DFT results

As measured, FeF3 (D0_12, R-3c) has a formation enthalpy of -1041.8 kJ/mol (298 K). r2SCAN+U predicts that the iron fluoride FeF3 (space group R32) has a formation energy of -2.57 eV/atom.

r²SCAN gives ZnTh(BO3)2 (space group P-4n2) a net magnetic moment of 0.00 μB/atom.

r²SCAN predicts that YZnAsO (space group R-3m) has a strain at the best match to Si(111) that keeps its symmetry of 2.6 %, a smallest cell that fits Si(111) within 2% of 167 Å², a strain at the best simple match to Si(111) that keeps its symmetry of 2.6 % and a strain at the best simple match to Si(111) of 2.6 %.

r²SCAN gives infinite-layer SrCuO2 (space group P4/mmm) a largest atomic moment of 0.46 μB, a magnetisation of 0.00 T, a size of the spin polarisation at Fermi level of 0.0 % and a lead of parallel spins over the best other order of -29 meV per magnetic atom.